First-principles data

compound; space group; system; theory; specific surface energy [J m⁻²]
trigonal Ti3TaGa2C2; P3m1; (11-20) slab, t_film = 7.6 Å; PET-OMat-S (machine-learned potential); 2.35